an O vacancy with added NH near the interface of amorphous HfO2 on amorphous In2O3, 0.0 Å into the amorphous HfO2 from interface 1 by HISS (remark: one site in one model; the glass itself may hold the carrier; the passivant doesn't stay bonded at the defect; the defect moves or rebonds away from this site; includes a wider rearrangement of the stack; its depth differs with its charge; the same calculation in HSE06 missed its lab check) => ε(+6/+5) − E_VBM, a-In2O3 0.69 eV, ε(+5/+3) − E_VBM, a-In2O3 2.24 eV